We ran r²SCAN+U on monoclinic VNbCa2O6 (space group P21/c) and found that its stiffness coefficient c46 is 0.7 GPa.

We ran r2SCAN on Pd2Pt3 (space group I4/mmm) and found that its volume-specific absorption cross-section σ_abs/V of a small sphere in H₂O (400–700 nm) is 12 μm²/μm³ and its volume-specific absorption cross-section σ_abs/V of a small sphere in H₂O (700–1350 nm) is 2.1 μm²/μm³.

We ran r2SCAN on orthorhombic Cu4Pd3Ti4 (space group Immm) and found that its NN Cu–Cu separation is 2.59 Å, its shortest Ti–Cu distance is 2.59 Å, its shortest Pd–Cu distance is 2.68 Å and its shortest Ti–Pd distance is 2.68 Å.

When orthorhombic Pd3Sc2Si2 (space group Pbam) is calculated with r2SCAN (remark: metallic, and in good metals electrons carry most of the heat), the bulk-to-shear modulus ratio is 1.91, the longitudinal acoustic velocity is 6.04 km/s, the transverse elastic wave velocity v_t is 3.36 km/s, the average elastic wave velocity v_m is 3.74 km/s, the Debye temp. is 441 K and the theoretical minimum κ_L is 1.1 W m-1 K-1.

When tetragonal Al4Pd3ScLa2 (space group P-4m2) is calculated with r2SCAN, the bandwidth of hyperbolic dispersion is 0.00 eV and the mean imaginary dielectric constant ε₂ due to interband transitions at wavelengths of 800 to 2500 nm is 41.

We ran HSE06 on monoclinic C7H4BClF3KO (space group P21/c) and found that its calculated band gap E_g is 4.21 eV.

When Nb4C3P (space group P63/mmc) is calculated with r2SCAN, the interband contribution to ε_2 at 0.5 eV is 46, the interband contribution to ε_2 at 0.75 eV is 41, the interband contribution to ε_2 at 1 eV is 47, the interband contribution to ε_2 at 1.25 eV is 46, the interband contribution to ε_2 at 1.5 eV is 39 and the interband contribution to ε_2 at 2 eV is 28.

We ran r2SCAN on ScTiCo2 (space group Fm-3m) and found that its volume is 14.3 Å³/atom.

When monoclinic C6H2F4 (tetrafluorobenzene) (space group P21/c) is calculated with r²SCAN+rVV10, the shortest C–H distance is 1.08 Å and the shortest C–F distance is 1.34 Å.

We ran r²SCAN+U on tetragonal CaMnSe2O8 (space group I-4m2) and found that its energy offset ΔE to the next same-spin valence band is 0.00 eV.

We ran r2SCAN on monoclinic ScCuTlS3 (space group P21/m) and found that its mean atoms-in-molecules (AIM) basin volume for Tl is 29.1 Å3, its mean atoms-in-molecules (AIM) basin volume for Cu is 11.9 Å3, its mean atoms-in-molecules (AIM) basin volume for Sc is 10.1 Å3 and its mean atoms-in-molecules (AIM) basin volume for S is 27.2 Å3.

When monoclinic Zn3PtY (space group P21/m) is calculated with r2SCAN, the density of states at the Fermi level with spin-orbit coupling is 0.37 per eV per atom and the cohesive energy with SOC is 3.36 eV atom⁻¹.

When monoclinic MgNb2O6 (magnesium niobate) (space group P21/c) is calculated with r2SCAN, the electric field gradient V_zz at Mg is -1.78 ×10²¹ V/m², the (V_xx − V_yy)/V_zz at the Mg site is 0.80, the Mg quadrupolar coupling magnitude is 8.55 MHz, the highest nuclear quadrupole resonance frequency of magnesium is 2.34 MHz, the electric field gradient V_zz at Nb is -7.96 ×10²¹ V/m² and the (V_xx − V_yy)/V_zz at the Nb site is 0.80.

When orthorhombic TiLu2O5 (space group Cmcm) is calculated with r2SCAN, the electron mass parallel to the a-axis is 3.2 mₑ, the electron effective mass along the c axis is 6.9 mₑ and the electron effective mass along the b axis is 10 mₑ.

We ran r2SCAN on cubic NbRaO3 (space group Pm-3m) and found that its ε_1 at 633 nm is -0.71 and its imaginary dielectric function ε_2(633 nm) is 0.28.

When orthorhombic Al2AuZr (space group Cmcm) is calculated with r2SCAN, the product of resistivity and electron mean free path along the least favourable axis is 20.4 ×10⁻¹⁶ Ω m².

When hexagonal InTa4C3 (space group P63/mmc) is calculated with r2SCAN, the ΔH_f is -0.61 eV atom⁻¹.

When cubic VIn2MgF6 (space group Fm-3m) is calculated with r²SCAN+U, the effective valence band density of states (300 K) is 4.4e+21 cm⁻³, the energy offset ΔE to the next same-spin valence band is 0.00 eV and the separation of the valence-band edges of the two spin channels is 1.36 eV.

We ran r²SCAN+rVV10 on orthorhombic ZnBa2SbTe5 (space group Cmc21) and found that its volume is 35.0 Å³/atom.

We ran r²SCAN+rVV10 on triclinic C21H15NS (space group P-1) and found that its energy above the convex hull is 193 meV per atom, its atomization energy per atom is 5.35 eV atom⁻¹ and its density ρ is 1.39 g/cm3.

We ran r2SCAN on monoclinic MnCuSrS3 (space group P21/m) and found that its Sr 4d partial density of states at the Fermi level per eV per Sr atom is 0.079, its Cu 3d partial density of states at the Fermi level per eV per Cu atom is 0.35, its Mn 3d partial density of states at the Fermi level per eV per Mn atom is 0.43 and its S 3p partial density of states at the Fermi level per eV per S atom is 0.35.

When Y6ON5 (space group C2/m) is calculated with r2SCAN, the reflectivity for light of wavelength 450 nm is 22 %, the reflectivity for light of wavelength 550 nm is 13 %, the reflectivity for light of wavelength 633 nm is 6 % and the reflectivity for light of wavelength 650 nm is 5 %.

When monoclinic CuSe2 (copper diselenide) (space group C2/m) is calculated with r2SCAN, the mean imaginary dielectric constant ε₂ due to interband transitions at wavelengths of 800 to 2500 nm is 8.2.

When Ba2USe2S2 (space group I4/mmm) is calculated with r²SCAN+rVV10, the magnetic moment per atom is 0.29 μB per atom.